Compound  Theory  Remark  Δ_rE for separately adsorbed species [eV]
CH3NC(CH)O* + O* → CH3NC(C)O* + OH* step on the (10-11) surface of Ru  r²SCAN+rVV10//rev-vdW-DF2  not checked against measurements  0.09
Si2(a) → 2 Si(a) over Mo(110)  rev-vdW-DF2  not checked against measurements  0.06